DFT results

Ba₂Y₂O₅ (C2/m) / DFT-r2SCAN / density: 5.66 g/cm³ / energy above competing phases: 56 meV/atom / cohesive energy: 6.29 eV/atom
KSc2PaS4 (R-3m) / DFT-r2SCAN / density: 4.84 g/cm³ / energy above competing phases: 11 meV/atom / cohesive energy: 5.36 eV/atom / states at Fermi level: 0.35 per eV per atom
Li3VO4 (I-42m) / DFT-r2SCAN / density: 2.69 g/cm³ / energy above competing phases: 17 meV/atom / cohesive energy: 5.13 eV/atom
Cs2HgSnS4 (C2/m) / r2SCAN+rVV10 / density: 4.42 g/cm³ / energy above competing phases: 54 meV/atom / cohesive energy: 3.14 eV/atom
Sc₈Ti₇N₁₄ (P1̄) / DFT-r2SCAN / density: 4.73 g/cm³ / energy above competing phases: 26 meV/atom / cohesive energy: 6.57 eV/atom / states at Fermi level: 0.33 per eV per atom
Cu₃Sn (P6₃/mmc) / DFT-r2SCAN / density: 9.14 g/cm³ / cohesive energy: 3.71 eV/atom / states at Fermi level: 0.246 per eV per atom; vs experiment: Cu3Sn (orthorhombic Cu3Ti type, Pmmn): density = 8.9 g/cm³
barium cyanamide (Pa3̄) / r2SCAN+rVV10 / density: 3.97 g/cm³ / energy above competing phases: 24 meV/atom / cohesive energy: 5.85 eV/atom; vs experiment: BaCN2 (orthorhombic, Pn21a or Pnma): density = 3.11 g/cm³ (single crystal, X-ray density, X-ray diffraction)
LaCu₆Ti₄Ru₄O₂₄ (Pmm2) / DFT-r2SCAN / density: 6.15 g/cm³ / energy above competing phases: 18 meV/atom / cohesive energy: 5.45 eV/atom / states at Fermi level: 0.21 per eV per atom
Mg4W3TeO16 (P2) / DFT-r2SCAN / density: 6.52 g/cm³ / energy above competing phases: -2 meV/atom / cohesive energy: 5.71 eV/atom
Ni2GeO4 (Fd-3m) / r2SCAN+U / density: 6.03 g/cm³ / energy above competing phases: -49 meV/atom
NaTlSnO₄ (Pnma) / DFT-r2SCAN / density: 7.38 g/cm³ / energy above competing phases: 45 meV/atom / cohesive energy: 4.00 eV/atom
LiPdH₂ (I4₁/amd) / DFT-r2SCAN / density: 5.85 g/cm³ / energy above competing phases: -47 meV/atom / cohesive energy: 2.98 eV/atom / states at Fermi level: 0.08 per eV per atom
Ni₉Zn₂Al₇ (P3̄1m) / DFT-r2SCAN / density: 6.69 g/cm³ / energy above competing phases: 3 meV/atom / cohesive energy: 4.46 eV/atom / states at Fermi level: 0.43 per eV per atom
Ba₂AgWO₆ (I4/m) / r2SCAN+U / density: 7.54 g/cm³ / energy above competing phases: 43 meV/atom / states at Fermi level: 0.11 per eV per atom
Zn2Ga2O5 (Cmcm) / DFT-r2SCAN / density: 5.81 g/cm³ / cohesive energy: 4.36 eV/atom
CsTbTeCl₂ (Pnma) / r2SCAN+rVV10 / density: 4.79 g/cm³ / energy above competing phases: 19 meV/atom